GaAs (space group F-43m) doped with 8.1×10²⁰ cm⁻³ Ge occupying 3.7% of the Ga sublattice, neutral dopant in a -43m configuration, repeated periodically, cell clamped at the dopant-free r2SCAN lattice / DFT-r2SCAN (remark: not checked against measurements) / mean nearest-neighbor distance of Ge 2.495 Å / displacement of Ge from the lattice site 0.00 Å / mean nearest-neighbor distance of the replaced atom in the undoped host 2.454 Å
InAs (F-43m) with Ge on 3.7% of the In sites (6.6×10²⁰ cm⁻³), periodic array of neutral dopants, at the undoped r2SCAN+rVV10 lattice, site symmetry -43m / DFT-r2SCAN (remark: not checked against measurements) / mean nearest-neighbor distance of Ge 2.530 Å / displacement of Ge from the lattice site 0.00 Å / mean nearest-neighbor distance of the replaced atom in the undoped host 2.634 Å